hybrid DFT (HSE06) predicts that N on Ge's site next to interstitial H in diamond-cubic Ge in Fd-3m (in its lowest form at each charge) (remark: unreliable, as a carrier is only weakly bound) has a change in formation energy per unit tensile biaxial strain in the (001) plane for charge state -1 with the Fermi level at the valence band maximum of 32 meV/%, a minimum ∂E_form/∂ε over orientations, uniaxial tension along [110] with lateral relaxation, charge state -1, Fermi level at E_v of -23 meV/% and an upper limit over orientations of the formation energy vs. tensile strain slope, uniaxial stress along [110], charge -1, Fermi energy at the valence band edge of 54 meV/%.
LAK on r2SCAN geometries predicts that an O atom (bonded to 1 In, 2 Ga and 1 Zn; to 2 Ga and 1 Zn without the defect; 3.50 Å from the defect) at an O vacancy (charge 0; the missing O was bonded to 1 In, 1 Ga and 1 Zn; nearest metals Zn at 1.7 Å, In at 1.8 Å, Ga at 2.4 Å, Zn at 2.9 Å and In at 3.2 Å) in amorphous In-Ga-Zn oxide (In:Ga:Zn = 2:1:2) (remark: such values missed their lab check; a learned potential made the glass) has a ¹⁷O quadrupolar coupling constant C_Q of -2.25 MHz.
DFT (r2SCAN) predicts that Ni-terminated δ-Ni2Si(001) with a flat, clean surface (as-cut d_12 = 0.64 Å, second layer (Si), 1x1 surface unit cell) (remark: not checked against measurements) has an interband share of electron reflection of 0.15.
DD-PBE0 on HSE06 geometries gives the point defect Ag_Si in Si-I (charge 0, spin 1/2, about Cs symmetry, nucleus: Ag with 4 Si at 2.45 to 2.48 Å, part of the defect, 2.47 Å from the atom with the most spin) (remark: not the lowest state that a search found; not HSE06's ground state; may be spin-contaminated; sensitive to the k-mesh) a spin density integrated over the atom's Voronoi cell of 0.148 electrons.
a collision-limit estimate on ωB97M-V//PBE0-D3(BJ) predicts that the gas-phase reaction Rh(C5Me5)(CO)2 → Rh(CO)2 + C5Me5 (remark: not checked against measurements; unsure, as CCSD(T) disagrees) has an upper bound on log10(k∞/s⁻¹) at 200 °C of -17.9, an upper bound on log10(k∞/s⁻¹) at 300 °C of -11.1 and an upper bound on log10(k∞/s⁻¹) at 400 °C of -6.3.
optB88-vdW//r2SCAN+rVV10 predicts that the reaction [C6H4S]H* + RuO4 → [C6H4S]ORuO2(OH)* at a full inhibitor layer of benzenethiol (bound by PhSH → C6H5S* + ½ H2; 5.4 per nm²) on bare Cu(111) slab (supercell area of 1.48 nm²) (remark: not checked against measurements) has a ΔE_TS (vs. separated reactants) of 0.00 eV and a final-state energy with products adsorbed, relative to reactants at infinite separation of -1.50 eV.
DFT (r2SCAN) gives the point defect Br_O in wurtzite ZnO in #186 (charge state +1) a q_Bader(Zn) averaged over 4 atoms 2.5 Å from the defect center of 1.22 e, a q_Bader(O) averaged over 11 atoms 3.3 Å from the defect center of -1.27 e and a Bader atomic charge at a single Zn site (distance to defect centre: 3.3 Å) of 1.29 e.
DFT (r2SCAN) gives the point defect Cr_Si in beta-Si3N4 (N↑ − N↓ equivalent to 2 μB at q = 0 and 3 μB at q = -1) (remark: this method missed its lab check) a trap level E_t − E_v (0/−1) of 2.28 eV and a trap depth E_c − E_t (0/−1) of 2.71 eV.
r2SCAN+rVV10 on rev-vdW-DF2 geometries predicts that an ordered monolayer of the alcohol C18H38O (R-OH → RO* + H*, R = octadecyl, H* on a surface anion) on unmodified HfO2(001) in the monoclinic phase (remark: not checked against measurements; a small difference, which magnifies errors) has a ΔE per added molecule (2.53 → 3.79 molecules/nm², ΔE < 0 favorable) of -3.8 eV.
PBE0-D3(BJ) predicts that gaseous SbH2(OSiMe3) has a central-atom-to-ligand Sb-H distance of 1.724 Å, a central-atom-to-ligand Sb-O distance of 1.952 Å, an intrinsic atomic orbital (IAO) charge of the central Sb atom of 0.74 e and a q(Sb) of the central atom from Bader analysis of 1.34 e.
DFT (r2SCAN) predicts that the point defect H_i in cubic AlAs (charge state -1) has a q_Bader(Al) averaged over 2 atoms 1.9 Å from the defect center of 2.04 e, a q_Bader(Al) averaged over 2 atoms 2.6 Å from the defect center of 2.00 e, a Bader atomic charge at a single As site (distance to defect centre: 2.8 Å) of -1.99 e, a q_Bader(As) averaged over 4 atoms 2.9 Å from the defect center of -1.98 e, a Bader atomic charge at a single As site (distance to defect centre: 3.1 Å) of -1.98 e and a q_Bader(Al) averaged over 2 atoms 4.5 Å from the defect center of 2.00 e.
rev-vdW-DF2 gives the splitting of Al(C2H5)3I* into Al(C2H5)2I* and C2H5* on the Al3Ta(110) surface with aluminum as the outermost layer (remark: this method missed its lab check; the saddle is mainly another motion than the bond's breaking) an E_a from the adsorbed reactant of 0.40 eV.
hybrid DFT (HSE06) predicts that H interstitial in 1:3:2 (In:Ga:Zn) amorphous In-Ga-Zn oxide (remark: a learned potential made the glass; not checked against measurements; the RPA puts such levels lower in energy) has a (+1/-1) transition level standard deviation over samples (most stable site per charge, only hydride configurations in the -1 state) of 0.15 eV.
r2SCAN-D4//ωB97X-D3(BJ) gives the gas-phase ion-pair formation e⁻ + Sc(OMe) → Sc⁺ + OCH3⁻ + e⁻ (remark: not checked against measurements; an electronic state is unsure) a thermodynamic threshold (T = 0 K) of 9.34 eV.
DD-RSH-CAM gives the point defect F_i in α-SnO in #129 (remark: a lower state may be missing; this method missed its lab check) a q_max (stable charge states) of 1 e and a lowest charge state that is stable of -1 e.
optB88-vdW//rev-vdW-DF2 gives the reaction Cu(dmap)2(g) → Cu(s) + 3 C(s) + CO2(g) + N2(g) + 6 CH4(g) (dmap: 1-dimethylamino-2-propoxide) (remark: this method missed its lab check, putting depositions too far uphill) an E_elec(products) − E_elec(reactants) of -3.98 eV, a Δ_rG at 200 °C, p_i = 1 bar for every gas of -9.49 eV, a Δ_rG at 300 °C, p_i = 1 bar for every gas of -10.50 eV and a Δ_rG at 400 °C, p_i = 1 bar for every gas of -11.51 eV.
PBEsol on rescaled r2SCAN geometries (VASP) predicts that substitutional Ca on the Ga sublattice at an anti-phase boundary on (110) in GaP in #216 (after lateral translation from the ideal structure, q = -1, ΔE = E(defect at fault) − E(defect in bulk)) (remark: not checked against measurements; the reference site may not be converged) has an E_site at d = 0.9 Å from the fault center (neighbors: 3 P, 1 Ga) of 0.074 eV and a site energy at 2.9 Å from the fault center with 4 P neighbors of -0.344 eV.
hybrid DFT (HSE06) predicts that a Ga atom (bonded to 4 O at 1.79 to 1.94 Å; 5.2 Å into the amorphous InGaZn4O7 from the interface) in a stack of amorphous HfO2 on amorphous InGaZn4O7 (remark: one small model of the interface) has a q_Ga (IAO, ground state) of 1.02 e.
DFT (r2SCAN) predicts that an O atom (neighbours Ga at 1.85 Å (which has 3 O), Ga at 1.85 Å (4 O), Ga at 1.92 Å (5 O); 2.95 Å from the defect) at an O vacancy (charge +1; the missing O was bonded to 1 In and 2 Ga; nearest metals Ga at 1.7 Å, Ga at 2.2 Å, In at 2.5 Å, Ga at 3.1 Å and Ga at 3.4 Å) in a-InGaZnO (In:Ga:Zn = 1:4:1) (remark: a learned potential made the glass; this form is never the stable one in HSE06) has an integrated s spin density within the atom's PAW sphere of 0.008 electrons and a p component of the local spin magnetization in the PAW sphere of 0.056 electrons.
hybrid DFT (HSE06) gives the point defect Cu_Si in zinc blende SiGe in #216 (an ordered alloy, charge -2, spin 1/2, about Cs symmetry, nucleus: Ge with 4 Si at 2.40 to 2.41 Å, 3.99 Å from the atom with the most spin, mean of 2 alike) (remark: the isotropic part lacks core polarization) an a_iso(⁷³Ge) of -8.81 MHz and a uniaxial part (A∥ − A_iso)/2 of the Ge-73 hyperfine tensor of -1.62 MHz.
hybrid DFT (HSE06) gives polar orthorhombic (Pca21) Hf0.5Zr0.5O2 with Al on 12.5% of the cation sites and F on 6.25% of the anion sites (stress-free, Hf14Zr14Al4O60F4 SQS supercell, one configuration) (remark: a more distorted form of the stress-free polar phase is lower) a tr(ε^S)/3 (static, relative) of 25.3, a long-axis (a) static dielectric constant, strain-clamped of 19.1, a κ along b (static, fixed strain) of 24.9 and a static dielectric constant parallel to the polarization axis c at constant strain of 31.9.
r2SCAN+rVV10 gives CH4 on the hydroxylated (0001) surface of hexagonal La2O3 carrying 10.0 OH groups per nm² (molecular adsorbate, areal density 0.83 nm⁻²) (remark: one of several forms of this termination; the surface is metastable, as it has a lower form) a Q_Bader(adsorbate), net of -0.01 e and a shift in the local vacuum level above the surface upon adsorption of 0.01 eV.
HSE06 on r2SCAN geometries gives an O atom (bonded to 3 In at 2.00 to 2.10 Å) in amorphous In-Ga oxide (In:Ga = 2:1) (defect-free, quenched sample 2) (remark: such values missed their lab check; a learned potential made the glass) a ¹⁷O quadrupolar coupling constant C_Q of 5.78 MHz.
B2GP-PLYP-D3(BJ)//ωB97X-D3(BJ) gives the gas-phase dissociative electron attachment e⁻ + BMe2(StBu) → BMe(StBu) + CH3⁻ (remark: not checked against measurements) a thermodynamic threshold (T = 0 K) of 4.14 eV.
transition-state theory on optB88-vdW//r2SCAN+rVV10 predicts that the reaction Ru(tmm)(CO)3 → Ru(tmm)(CO)2* + CO (Ru(tmm)(CO)3 = tricarbonyl(trimethylenemethane)ruthenium) at a full inhibitor layer of acetic acid (bound by AcOH + OH* → C2H3O2* + H2O; 5.4 per nm²) on OH-terminated amorphous Al2O3 (7.2 OH nm⁻²) (1.11 nm² periodic slab, gas held at 10 Pa) (remark: not checked against measurements; a higher saddle may lie on the way; a surface atom is drawn up, over an unknown barrier; an unconfirmed saddle; one patch of a glass that a learned potential made; the reference layer relaxed to a lower form; the slab has a lower form; with estimated vibrations) has a log10(r_net / s⁻¹) per site at 150 °C, competing reactions neglected of -28.3, a log10(r_net / s⁻¹) per site at 250 °C, competing reactions neglected of -22.9 and a log10(r_net / s⁻¹) per site at 350 °C, competing reactions neglected of -19.3.
r2SCAN-D4//ωB97X-D3(BJ) predicts that the homogeneous gas-phase silylation step Al(CH3)2Cl + SiHCl3 → Al(SiCl3)(CH3)2 + HCl (remark: not checked against measurements; the saddle lies below the separated products) has a ΔH‡ (298 K, singlet path, vs. separated reactants) of 135.3 kJ/mol.
DFT (r2SCAN) predicts that an O atom (bonded to 2 In and 2 Zn at 1.92 to 2.13 Å) in amorphous InZnO_x (In/Zn = 1/1) (quenched sample no. 2, free of defects) (remark: such values missed their lab check; a learned potential made the glass) has a ¹⁷O quadrupolar coupling constant C_Q of 1.47 MHz and an electric field gradient asymmetry parameter of 0.54.
PBEsol + Boltzmann transport with a constant mean free path predicts that AuSb2 in Pa-3 (r2SCAN structure) (remark: not checked against measurements) has a transverse orbital magnetoresistance Δρ/ρ at Bλ = 100 T nm (averaged over three axes) of 2.1 %, a transverse orbital magnetoresistance Δρ/ρ at Bλ = 1000 T nm (averaged over three axes) of 43 %, an orbital LMR at B × MFP = 100 T nm (mean of three axes) of 1.1 % and an orbital LMR at B × MFP = 1000 T nm (mean of three axes) of 24 %.
PBEsol on rescaled r2SCAN geometries gives a free-standing 1.78 nm thick (101) film of WSi2 in I4/mmm (18 atomic layers, both faces Si-terminated and cut 0.99 Å above the next W layer, 300 K, current along [010]) (remark: not checked against measurements) a ballistic conductance per unit width at E − E_F = -0.2 eV of 11.4 G₀/nm, a ballistic conductance per unit width at E − E_F = -0.1 eV of 10.4 G₀/nm, a ballistic conductance per unit width at E − E_F = +0.1 eV of 6.79 G₀/nm and a ballistic conductance per unit width at E − E_F = +0.2 eV of 5.64 G₀/nm.
r2SCAN-D4/SMD//B3LYP-D4 predicts that the cleavage of the Ga–P bond by aqueous OH⁻ in the Ga(OH)2(H2O)-PH2 cluster model of GaP (1 further explicit water, etchant at 1 mol/L, hydrolysis) (remark: this method missed its lab check; in ωB97M-V/SMD it lies below a neighboring minimum, so is no barrier from that side; includes the metal's uptake of water; the metal may hold too few waters; with so few waters the separated reactants lie too high, so the etchant seems too reactive) has a Gibbs free energy change from the isolated reactants to the second transition state (hydrogen transfer) at 25 °C of -16.2 kJ/mol.
ωB97M-V/SMD//B3LYP-D4 with no outer waters gives the aqueous [Co(NH3)3(OH)(H2O)2]²⁺ ion (oct., spin mult. 1) a lowest Wiberg bond order from Co to ammonia of 0.36, a highest Wiberg bond order from Co to ammonia of 0.48, a Wiberg bond index (WBI) between Co and the hydroxo ligand of 0.49 and a Co–OH2 Wiberg bond index of 0.26.
harmonic transition-state theory on rev-vdW-DF2 predicts that the elementary step CHCHC* → CCHC* + H* on CN-covered Rh(111) with 2.0 preadsorbed CN per nm² (A = 1.01 nm²) (remark: this method missed its lab check on clean surfaces' barriers) has a lg(k_fwd/s⁻¹) at 200 °C of 5.6, a lg(k_fwd/s⁻¹) at 300 °C of 6.9, a lg(k_fwd/s⁻¹) at 400 °C of 7.9 and a base-10 logarithm of the per-site reverse rate constant in s⁻¹ at 300 °C and unit coverages of 9.0.